1. (21-34) twin boundary in hcp hafnium: RPBE (remark: the same calculation in r2SCAN missed its lab check) excess energy of the grain boundary per unit area 0.890 J m⁻²